Simulation summary

At the the study of a defect (r2SCAN+rVV10, against HSE06's band edges) level, interstitial P in zinc telluride (ZnTe) in P6422 shows a defect formation energy for a midgap Fermi level, minimized over the allowed atomic chemical potentials of 1.94 eV and an interstitial formation energy at mid-gap (elemental reference) of 1.87 eV.
At the r2SCAN+rVV10 level, RbK3(SeO3)2 in P-3 shows a G-modulus of 12 GPa and a modulus of elasticity of 33 GPa.
According to r2SCAN+rVV10, interstitial Na in In4As3P in P-43m (remark: may include the filling of a band) has a binding energy of a single interstitial Na atom of -0.45 eV and an insertion voltage for a single Na atom of -0.45 V.
According to r2SCAN+rVV10, Y3Pd2Ag3 in Cmcm has a ΔHf of -0.54 eV per atom.